DFT results

Ti2Cd (C2/m) by PBEsol+DMFT → long-time d-shell moment in the paramagnet (maximum over sites) 0.136 μB, highest instantaneous on-site magnetic moment of the d electrons 1.698 μB, m*/m_band 1.193
rhombohedral In2Al3P4Sb (R3m, no. 160), -1% (11-20) biaxial strain by DSH → computed E_gap 1.25 eV
WTiSiGe3 (Amm2) by DFT-PBEsol → density of states within about 0.2 eV of the Fermi energy 0.375 states/eV per atom, polycrystalline shear modulus in the Voigt-Reuss-Hill approximation 129.8 GPa, E_VRH 308.6 GPa, free-carrier plasma energy averaged over all directions 4.914 eV, product of resistivity and electron mean free path, averaged over directions 13.37 10⁻¹⁶ Ω m², isotropic Poisson ratio (VRH) 0.188
K2SnH6 (P-3m1) by PET-OMat-S+D3(BJ) (machine-learned potential) → polycrystalline shear modulus in the Voigt-Reuss-Hill approximation 13.56 GPa, E_VRH 33.29 GPa, second-order elastic constant C11 42.30 GPa, second-order elastic constant C12 11.71 GPa, second-order elastic constant C13 9.99 GPa, second-order elastic constant C33 36.08 GPa
chalcopyrite CuGaTe2 (I-42d), +1.5% uniaxial strain along [001] by MACE-MPA-0 (machine-learned potential) → energy difference ΔE with respect to the unstrained lattice 0.794 meV atom⁻¹, uniaxial stress σ (positive in tension) 0.598 GPa
rhombohedral Sc2CuZn3 intermetallic (R-3m, no. 166) by DFT (r2SCAN) (remark: doubtful) → intrinsic resistivity at 300 K 26.3 μΩ cm
ScCoNi2B2 (Cccm) by r²SCAN+rVV10 → atomic volume 10.1 Å^3/atom
rhombohedral calcium hexafluoroplumbate (CaPbF6) (R-3, no. 148) by DFT (r2SCAN) (remark: doubtful: two programs disagree under PBEsol) → atomic volume 16.9 Å^3/atom